Computed values

| formula | space group | system | functional | remark | result |
|---|---|---|---|---|---|
| CaMgLuWO6 | Cm | - | DFT-r2SCAN | - | density of states within about 0.2 eV of the Fermi level 0.445 states/eV per atom |
| LaCuSi | P6_3/mmc, no. 194 | -4.5% strain applied along the [11-20] axis | DFT-PBEsol | - | density of states within about 0.2 eV of the Fermi level 0.779 states/eV per atom; energy relative to the unstrained cell 14.57 meV/atom; uniaxial stress, positive in tension -3.767 GPa |
| Co4Al3Ge | P4/mmm | -3% biaxial strain in the (001) plane | DFT-PBEsol | - | density of states within about 0.2 eV of the Fermi level 0.550 states/eV per atom; spin polarisation near the Fermi level 1.00 %; largest spin moment on one atom 0.351 μB; energy relative to the unstrained cell 16.62 meV/atom; mean in-plane stress, positive in tension -6.381 GPa |
| La4Pd2Zn2BC | I4/mmm, no. 139 | - | MS0 | - | density of states within about 0.2 eV of the Fermi level 0.568 states/eV per atom |
| InSn | P4/mmm, no. 123 | +2% strain applied along the [100] axis | DFT-PBEsol | - | density of states within about 0.2 eV of the Fermi level 0.517 states/eV per atom; mean Fermi velocity 11.43 10⁵ m/s |
| SnGe | Pmm2, no. 25 | - | TASK | - | density of states within about 0.2 eV of the Fermi level 0.020 states/eV per atom |
| Y2NiZn | P4/mmm, no. 123 | - | DFT-r2SCAN | - | density of states within about 0.2 eV of the Fermi level 0.588 states/eV per atom; mean Fermi velocity 4.893 10⁵ m/s |
| TiCu5 | F-43m | - | r2SCAN+SOC | - | density of states within about 0.2 eV of the Fermi level 0.664 states/eV per atom |
| ZrTe2 | R-3m, no. 166 | -1.2% strain applied along the [11-20] axis | rVV10 | - | density of states within about 0.2 eV of the Fermi level 0.311 states/eV per atom; mean Fermi velocity 4.662 10⁵ m/s; energy relative to the unstrained cell 0.797 meV/atom; uniaxial stress, positive in tension -0.649 GPa |
| MgCu4Sn | F-43m | - | DFT-HSE06 | - | density of states within about 0.2 eV of the Fermi level 0.123 states/eV per atom |
| La3As2Te | Immm, no. 71 | - | DFT (LDA) | - | density of states within about 0.2 eV of the Fermi level 0.351 states/eV per atom |
| Sr2IrPtIn4 | Amm2, no. 38 | - | vdW-DF2 | - | density of states within about 0.2 eV of the Fermi level 0.519 states/eV per atom |
| ScZnGaGe | Pmmm, no. 47 | - | WC+SOC | - | density of states within about 0.2 eV of the Fermi level 0.411 states/eV per atom; mean Fermi velocity 6.406 10⁵ m/s |
| Ir2NiAgAl4 | Cmmm, no. 65 | - | r2SCAN+rVV10 | - | density of states within about 0.2 eV of the Fermi level 0.288 states/eV per atom |
| VTiCN | R3m, no. 160 | - | DFT-r2SCAN | - | density of states within about 0.2 eV of the Fermi level 0.411 states/eV per atom; mean Fermi velocity 4.365 10⁵ m/s |
| Ti4O | Pm-3m | - | DFT-HSE06 | - | density of states within about 0.2 eV of the Fermi level 0.479 states/eV per atom |
| Zr4Au | I4/mmm, no. 139 | - | PBEsol+SOC | - | density of states within about 0.2 eV of the Fermi level 0.931 states/eV per atom |
| CTe | P2_13, no. 198 | - | rVV10 | doubtful | density of states within about 0.2 eV of the Fermi level 0.434 states/eV per atom |
| CrGa2Se4 | P-3m1, no. 164 | keeping the CrGa2S4 lattice | TM | - | density of states within about 0.2 eV of the Fermi level 0.484 states/eV per atom; spin polarisation near the Fermi level 49.87 %; largest spin moment on one atom 3.201 μB |
| HfZrTi2N4 | Cmmm | - | rSCAN | - | density of states within about 0.2 eV of the Fermi level 0.422 states/eV per atom |
| CuInSn | R-3m, no. 166 | - | HSE03 | - | density of states within about 0.2 eV of the Fermi level 0.330 states/eV per atom |
| Nb2IrRh | P4/mmm, no. 123 | - | DFT-PBEsol | - | density of states within about 0.2 eV of the Fermi level 0.780 states/eV per atom; mean Fermi velocity 5.237 10⁵ m/s; shear modulus (Hill average) 100.6 GPa; Young's modulus (Hill average) 267.4 GPa; elastic constant C11 429.4 GPa; elastic constant C12 141.4 GPa |
| Sr2NiAl2Ga | P-6m2, no. 187 | - | DFT (LDA) | - | density of states within about 0.2 eV of the Fermi level 0.731 states/eV per atom |
| TiZn | P4/nmm, no. 129 | - | r2SCAN+D3(BJ)-ATM | doubtful | density of states within about 0.2 eV of the Fermi level 0.811 states/eV per atom; mean Fermi velocity 2.776 10⁵ m/s |
| Y2RuNiZn | Imm2, no. 44 | under biaxial strain of -1% in the (001) plane | rev-vdW-DF2 | - | density of states within about 0.2 eV of the Fermi level 0.639 states/eV per atom |
| W8NbMo | P-1, no. 2 | under biaxial strain of -3% in the (001) plane | DFT-HSE06 | - | density of states within about 0.2 eV of the Fermi level 0.337 states/eV per atom; energy relative to the unstrained cell 50.90 meV/atom; mean in-plane stress, positive in tension -17.55 GPa |
| Sr3CaAu | Pm-3m | - | DFT-PBEsol | - | density of states within about 0.2 eV of the Fermi level 0.814 states/eV per atom; shear modulus (Hill average) 11.31 GPa; Young's modulus (Hill average) 28.88 GPa; elastic constant C11 44.51 GPa; elastic constant C12 10.01 GPa; elastic constant C44 8.48 GPa |
| LaNi | Cmcm, no. 63 | - | DFT-r2SCAN | - | density of states within about 0.2 eV of the Fermi level 0.828 states/eV per atom; mean Fermi velocity 4.001 10⁵ m/s; Drude plasma energy (mean over directions) 4.482 eV; resistivity times mean free path, ρλ (mean over directions) 12.07 10⁻¹⁶ Ω m² |
| Hf3CN2 | I4/mmm | - | WC | - | density of states within about 0.2 eV of the Fermi level 0.233 states/eV per atom |
| Y2NBi | P4/nmm, no. 129 | under biaxial strain of -1% in the (110) plane | r2SCAN+SOC | - | density of states within about 0.2 eV of the Fermi level 0.071 states/eV per atom; energy relative to the unstrained cell 2.779 meV/atom; mean in-plane stress, positive in tension -1.957 GPa |
| Ti2RuAl3 | P3m1, no. 156 | - | DFT-r2SCAN | - | density of states within about 0.2 eV of the Fermi level 0.869 states/eV per atom; Drude plasma energy (mean over directions) 3.560 eV; Drude plasma energy (in the basal plane) 4.157 eV; Drude plasma energy (along c) 1.862 eV; resistivity times mean free path, ρλ (mean over directions) 12.79 10⁻¹⁶ Ω m²; resistivity times mean free path, ρλ (in the basal plane) 10.38 10⁻¹⁶ Ω m² |
| cubic Mn2FeGa | - | - | revTPSS | - | density of states within about 0.2 eV of the Fermi level 0.882 states/eV per atom; mean Fermi velocity 1.718 10⁵ m/s; spin polarisation near the Fermi level 26.43 %; largest spin moment on one atom 3.033 μB |